Calculated properties

Within DFT-LDA, the tungsten nickel boride WNiB2 (Pnma, No. 62) is found to have a total magnetic moment per atom of 0.00 μB/atom.